- tetragonal GaHf2Sb3 (P-4m2, tetragonal): r²SCAN+rVV10 density ρ 10.03 g/cm3, formation energy ΔE_cp relative to the most competing phases -34 meV per atom, atomization energy per atom 4.67 eV per atom, electronic density of states at the Fermi level N(E_F) 0.33 per eV per atom
- NiCuZn (P3112): r2SCAN magnetization M 0.00 μ_B/atom
- GaP with 50% InP, doped with 10^18.3 cm⁻³ Mg, grown at 1000 °C with anion share 0.9 and 10^−1 bar of hydrogen, annealed at 550 °C: r²SCAN decimal logarithm of the hole number density per cubic centimetre 18.20, acceptor binding energy 0.0362 eV, log10 of the compensating charge concentration in cm⁻³ 15.47, log10 dopant solubility [cm^-3] 18.78, dopant supersaturation -0.187 eV
- orthorhombic PdHf (Cmcm, orthorhombic): r2SCAN atomic volume 18.5 Å³ per atom
- orthorhombic Cu3Gd2 (Cmce, orthorhombic): r2SCAN largest local moment 7.26 Bohr magnetons, saturation magnetization 1.89 T, spin polarization ratio at the Fermi energy (absolute value) 11 %, energy of the lowest non-ferromagnetic order relative to the ferromagnetic state 13 meV per magnetic atom
- rhombohedral ThRb2B6O12 (R-3, rhombohedral), (10-11) surface plane: r²SCAN+rVV10 surface energy γ 0.41 J m-2
- tetragonal CuTiH (P4/nmm, tetragonal), (001) surface plane: r2SCAN surface energy γ 2.10 J m-2
- HfO2: monoclinic HfO2 with 2 Ta added, and 2 Hf and 1 O removed, in charge state +2, structure 70d07e: r2SCAN E_rel (start = 0) -0.29 eV
- orthorhombic DyCaSi (Pnma, orthorhombic), (101) surface plane: r2SCAN work function 2.79 eV
- hexagonal AuCuBa (P-6m2, hexagonal), (0001) surface plane: PBE work function 2.03 eV
- HgMo6S8 (R-3), (11-20) surface: r2SCAN surface energy γ 0.56 J m-2
- rhombohedral Bi2GaNi3 (R-3m, rhombohedral), (0001) surface plane, alternative termination, non-spin-polarized: r2SCAN surface energy γ 0.74 J m-2
- cubic ReHf (Pm-3m, cubic): PBE density ρ 17.18 g/cm3, formation energy ΔE_cp relative to the most competing phases 27 meV per atom, atomization energy per atom 7.40 eV per atom, electronic density of states at the Fermi level N(E_F) 0.69 per eV per atom
- 0.5-micrometre layer of In4AsP3 containing 1 × 10¹⁵ dopant atoms per cubic centimetre: diode avalanche simulation with ionisation coefficients from HSE06-matched PBE bands and PBE phonons BV 24.1 V
- monoclinic TaZrTe4 (Cm, monoclinic): r²SCAN+rVV10 (remark: the magnetic order is undecided) largest local moment 0.43 Bohr magnetons, saturation magnetization 0.07 T, spin polarization ratio at the Fermi energy (absolute value) 55 %, energy of the lowest non-ferromagnetic order relative to the ferromagnetic state 1 meV per magnetic atom
- tetragonal Pd2LuCa (P4/mmm, tetragonal): r2SCAN magnetization M 0.00 μ_B/atom